Computed values

zinc-blende GaAs (#216), arsenic monovacancy, charge 0, spin 1/2, about Cs symmetry, nucleus: Ga with 4 As at 2.45 to 2.46 Å, 4.13 Å from the atom with the most spin by PBEsol on HSE06 geometries (remark: this charge is never the stable one; the isotropic part lacks core polarization) → isotropic hf interaction constant a of ⁶⁹Ga 123 MHz, b(⁶⁹Ga) (axial hf term, A∥ = a + 2b) 4.71 MHz
wurtzite GaN, boron–vacancy complex (B_Ga–V_Ga), charge 0, spin 3/2, about C1 symmetry, nucleus: Ga with 4 N at 1.93 to 1.99 Å, 1.99 Å from the atom with the most spin by r²SCAN on HSE06 geometries (remark: the isotropic part lacks core polarization; in a test radical the isotropic part was over 25% off the all-electron value) → isotropic hf interaction constant a of ⁶⁹Ga -33.3 MHz, b(⁶⁹Ga) (axial hf term, A∥ = a + 2b) -0.67 MHz
beta-Ga2O3, carbon–nitrogen complex (C_O–N_O), charge 0, spin 1/2, on the O site with 3 Ga at a mean 1.87 Å and the O site with 3 Ga at a mean 1.87 Å, about Cs symmetry, nucleus: Ga with 5 O at 1.94 to 2.10 Å and 1 N at 2.06 Å, 2.94 Å from the atom with the most spin by hybrid DFT (HSE06) (remark: this charge is never the stable one; the isotropic part lacks core polarization) → isotropic hf interaction constant a of ⁶⁹Ga -21.5 MHz, b(⁶⁹Ga) (axial hf term, A∥ = a + 2b) -0.53 MHz
InGaZnO4 (#10), interstitial gallium, Ga and Zn ordered in rows, charge +2, spin 1/2, about Cs symmetry, nucleus: Ga with 4 O at 1.86 to 1.93 Å and 1 In at 2.47 Å, part of the defect, 2.47 Å from the atom with the most spin by r²SCAN on HSE06 geometries (remark: this charge is never the stable one; the isotropic part lacks core polarization; in a test radical the isotropic part was over 25% off the all-electron value) → isotropic hf interaction constant a of ⁶⁹Ga 975 MHz, b(⁶⁹Ga) (axial hf term, A∥ = a + 2b) 37.3 MHz